Crystal; Space group; System; Theory; Remark; Binding energy to the dislocation (positive if they attract, charge 0) [eV]
Si; Fd-3m, cubic; substitutional Ge on the Si site at the 90° Shockley partial dislocation, Burgers vector 1/6⟨112⟩, line along ⟨110⟩, glide plane (111), core structure: glide set, with the single-period reconstruction, one defect per 15.4 Å of line; DFT (r2SCAN); this method missed its lab check; 0.09
SiC; F-43m, cubic; Sn_Si at the Si core of the Lomer edge dislocation, Burgers vector 1/2⟨110⟩, line along ⟨110⟩, glide plane (001), core structure: 5/7 ring, one defect per 12.3 Å of line; HSE06 on r2SCAN geometries; "the same calculation in r2SCAN missed its lab check in Si; the crystal between the cell's cores is strongly sheared"; 1.43